We ran r2SCAN0 on FeSi-type RuSi [P2$_1$3, No. 198] (remark: without LO-TO splitting) and found that its highest Γ-point phonon frequency is 467 cm⁻¹.
When the orthorhombic Mo$_2$CoB$_2$ (011) surface [Immm, No. 71] (NM calculation) is calculated with DFT-r2SCAN, the workfunction is 4.4 eV.
When YMn3Al4O12 [Im-3] is calculated with r2SCAN+U, the density ρ is 4.98 g cm⁻³ and the formation energy ΔE$_{cp}$ relative to the most competing phases is 3 meV per atom.
When monoclinic IrMoO$_6$ [P2$_1$/c, No. 14] is calculated with DFT-r2SCAN, the volume is 13 Å³/atom.
We ran Boltzmann equation in the hybrid HSE06 on ZnBeO2 [I-42d] and found that its proportion of lattice thermal conductivity due to interband phonon tunnelling at 300 K (Boltzmann transport, HSE06) is 1.00 %, its max/min LTC anisotropy at 300 K (DFT-HSE06 + BTE) is 1.16, its smallest eigenvalue of the HSE06 κ$_l$ tensor at 300 K is 23.8 W/m-K, its average phonon linewidth as a percentage of frequency at 300 K from a BTE calculation at the HSE06 level is 0.90 % and its orientationally averaged κ$_{ph}$ at T = 300 K from the BTE with HSE06 force constants is 26.32 W/m-K.
We ran DFT-r2SCAN on monoclinic Sc$_2$WC$_2$ [C2/m, No. 12] and found that its density ρ is 7.18 g cm⁻³, its formation energy ΔE$_{cp}$ relative to the most competing phases is 29 meV per atom, its cohesive energy is 6.79 eV atom⁻¹ and its electronic density of states at the Fermi level N(E$_F$) is 0.45 per eV per atom.
We ran r2SCAN+rVV10 on orthorhombic hafnium tin telluride (HfSnTe3) [Pnma, #62] and found that its formation energy from the elements is -0.7 eV atom⁻¹.
We ran DFT-r2SCAN on chalcopyrite AgInSe$_2$ [I$\bar{4}$2d, No. 122] and found that its r2SCAN high-frequency relative permittivity is 8.45. Measurements on it find an electronic permittivity of 7.2 (chalcopyrite).
When monoclinic Sc$_4$SiS$_2$ [C2/m, No. 12] is calculated with DFT-r2SCAN, the E$_p$,mid/E$_p$,max of the three principal plasma energies is 0.86, the solar absorptance of a flat surface is 51 %, the visible light transmittance of a film 200 nm thick is 0.00 %, the Q$_{LSP}$ (−ε′/ε″) at 555 nm is 0.12, the optical reflectance for 555 nm light is 46 % and the reflectance difference between polarizations at 555 nm is 7 points.
When beta-Ca$_3$N$_2$ is calculated with DFT-HSE06, the net magnetization is 0.0 μB per atom.
We ran DFT-r2SCAN on the monoclinic Ti$_5$CN$_4$ (31$\bar{2}$) surface [C2/m, No. 12] and found that its surface energy per unit area is 1.6 J/m².
We ran Boltzmann equation in r2SCAN, with O's mass set to 64 on orthorhombic MgSn$_2$O$_3$ [Pnma, No. 62] (temperature: 300, mass of: O, mass: 64.0) and found that its wave-like tunneling fraction of the lattice thermal conductivity at 300 K from the Boltzmann transport equation in r2SCAN with the mass of one element altered is 11.30 %, its Γ$_{4ph}$/Γ$_{total}$ of heat-carrying phonons at 300 K (r2SCAN, BTE, mass of one element changed) is 10.1 %, its phonon mean free path at 50% cumulative lattice thermal conductivity at 300 K (BTE, r2SCAN, one element's mass changed) is 21.6 nm, its lattice thermal conductivity along the a axis at 300 K from the Boltzmann transport equation in r2SCAN with the atomic mass of one element changed is 2.06 W/m-K, its κ$_l$,b (300 K, BTE, r2SCAN, mass substitution on one element) is 4.20 W/m-K and its phonon thermal conductivity in the c direction at 300 K from the BTE with r2SCAN force constants and one element assigned a different mass is 2.25 W/m-K.